First-principles data

Crystal & Space group & Theory & Calculated band-gap energy [eV] \\
\hline
LiAgSe & Pmn2$_{1}$ & hybrid DFT (HSE06) & 1.52 \\